First-principles data

[r²SCAN+rVV10] SrNi2Zn3 (P4/nmm): largest atom-resolved magnetic moment = 0.06 Bohr magnetons, saturation magnetization = 0.00 T, Fermi-level spin polarization magnitude = 0.00 %, energy of the lowest non-ferromagnetic order relative to the ferromagnetic state = -25 meV per magnetic atom
[r²SCAN+U] NiH₄As₂O₈ (No. 13): largest atom-resolved magnetic moment = 1.74 Bohr magnetons, saturation magnetization = 0.00 T, energy of the lowest non-ferromagnetic order relative to the ferromagnetic state = -3 meV per magnetic atom
[r2SCAN] CoNi2Zn (P4/mmm): largest atom-resolved magnetic moment = 2.09 Bohr magnetons, saturation magnetization = 0.00 T, Fermi-level spin polarization magnitude = 0.00 %, energy of the lowest non-ferromagnetic order relative to the ferromagnetic state = -11 meV per magnetic atom
[r2SCAN] Rb3MnRh2Sn4O14 (P-1) (remark: the magnetic order is undecided): largest atom-resolved magnetic moment = 3.30 Bohr magnetons, saturation magnetization = 0.12 T, energy of the lowest non-ferromagnetic order relative to the ferromagnetic state = 0.0 meV per magnetic atom
[r²SCAN+U] Ba₂CdMnO₄ (No. 152): largest atom-resolved magnetic moment = 3.88 Bohr magnetons, saturation magnetization = 0.00 T, energy of the lowest non-ferromagnetic order relative to the ferromagnetic state = -7 meV per magnetic atom
[r2SCAN] MgFePd₂ (No. 139): largest atom-resolved magnetic moment = 3.39 Bohr magnetons, saturation magnetization = 0.72 T, Fermi-level spin polarization magnitude = 61 %, energy of the lowest non-ferromagnetic order relative to the ferromagnetic state = 29 meV per magnetic atom
[r2SCAN] full-Heusler Co₂MnSb: largest atom-resolved magnetic moment = 3.60 Bohr magnetons, saturation magnetization = 1.31 T, Fermi-level spin polarization magnitude = 100 %, energy of the lowest non-ferromagnetic order relative to the ferromagnetic state = 210 meV per magnetic atom
[r2SCAN] MoPO₄ (No. 63): largest atom-resolved magnetic moment = 1.64 Bohr magnetons, saturation magnetization = 0.00 T, energy of the lowest non-ferromagnetic order relative to the ferromagnetic state = -85 meV per magnetic atom
[r2SCAN] Gd₂FeN₃ (No. 71): largest atom-resolved magnetic moment = 6.86 Bohr magnetons, saturation magnetization = 0.00 T, energy of the lowest non-ferromagnetic order relative to the ferromagnetic state = -88 meV per magnetic atom
[r2SCAN] LiRh₂O₄ (No. 14): largest atom-resolved magnetic moment = 0.25 Bohr magnetons, saturation magnetization = 0.00 T, energy of the lowest non-ferromagnetic order relative to the ferromagnetic state = -2 meV per magnetic atom
[r2SCAN] Ac3Fe2Sb6 (P2/c): largest atom-resolved magnetic moment = 3.05 Bohr magnetons, saturation magnetization = 0.00 T, Fermi-level spin polarization magnitude = 0.00 %, energy of the lowest non-ferromagnetic order relative to the ferromagnetic state = -90 meV per magnetic atom
[r2SCAN] K₂CuSiO₄ (No. 29) (remark: the magnetic order is undecided): largest atom-resolved magnetic moment = 0.68 Bohr magnetons, saturation magnetization = 0.10 T, energy of the lowest non-ferromagnetic order relative to the ferromagnetic state = 1 meV per magnetic atom